Calculated properties

With r²SCAN, we obtain for interstitial H in amorphous In-Ta oxide (In:Ta = 5:1) (remark: a learned potential made the glass; probably too shallow; leaves out levels buried in the valence band) a standard deviation over sites of the filled Kohn-Sham level of H (charge -1) of 0.19 eV. With HSE06 (relaxed in HSE06), we obtain for interstitial H in amorphous In-Ga-Sn-O with an In:Ga:Sn atomic ratio of 4:1:1 (remark: a learned potential made the glass; probably too shallow; leaves out levels buried in the valence band) a standard deviation over sites of the filled Kohn-Sham level of H (charge -1) of 0.17 eV.